Simulation summary

[RPBE] •Si≡O_3 centre near the polar-face 4H-SiC/SiO₂ interface, 4.6 Å into the amorphous SiO2 from interface 1, the Si face, (0001), of 4H-SiC against SiO2, total charge 0, reaction: Si-H + NH3 → Si-NH2 + H2 (remark: one path at one site in one model; an end point may not be fully relaxed; the path dips below its start; not checked against measurements): relative energy of the initial configuration (zero: neutral passivated defect alone + gaseous NH₃) = 0.63 eV
[RPBE] Si dangling bond back-bonded to three N atoms near the interface of Si₃N₄ on the polar faces of GaN, 1.0 Å into the amorphous Si3N4 from interface 2, the N face, (000-1), of GaN against Si3N4, total charge 0, reaction: Si-H + NH3 → Si-NH2 + H2 (remark: one path at one site in one model; not checked against measurements): relative energy of the initial configuration (zero: neutral passivated defect alone + gaseous NH₃) = 1.11 eV, transition state (TS) energy with the non-interacting neutral passivated defect and NH₃ gas molecule as the reference = 2.97 eV, final-state energy relative to the isolated neutral passivated site and gas-phase NH₃ = 1.82 eV
[r2SCAN] near-interface Si dangling-bond defect (two Ge neighbors, one O neighbor) in HfO₂/SiO₂/strained Si₀.₇₅Ge₀.₂₅(001) (lattice-matched in plane to Si), 0.4 Å into the Si0.75Ge0.25 from interface 4, the lower (001) face of Si0.75Ge0.25 against SiO2, total charge 0, reaction: Si-H + NH3 → Si-NH2 + H2 (remark: one path at one site in one model; not checked against measurements): relative energy of the initial configuration (zero: neutral passivated defect alone + gaseous NH₃) = -1.51 eV, transition state (TS) energy with the non-interacting neutral passivated defect and NH₃ gas molecule as the reference = 1.24 eV
[r2SCAN] a Si dangling bond (backed by two Si and one O) near the interface of HfO2/SiO2 on Si(001), 0.5 Å into the Si from interface 4, the lower (001) face of Si against SiO2, total charge 0, reaction: Si-H + NH3 → Si-NH2 + H2 (remark: one path at one site in one model; not checked against measurements): relative energy of the initial configuration (zero: neutral passivated defect alone + gaseous NH₃) = -1.52 eV, transition state (TS) energy with the non-interacting neutral passivated defect and NH₃ gas molecule as the reference = 1.18 eV
[r2SCAN] a Si dangling bond (backed by two N and one O) near the interface of Si4O5N2 on Si(001), 1.9 Å into the amorphous Si4O5N2 from interface 1, total charge 0, reaction: Si-H + NH3 → Si-NH2 + H2 (remark: one path at one site in one model; an end point may not be fully relaxed; the path dips below its start; not checked against measurements): relative energy of the initial configuration (zero: neutral passivated defect alone + gaseous NH₃) = -0.24 eV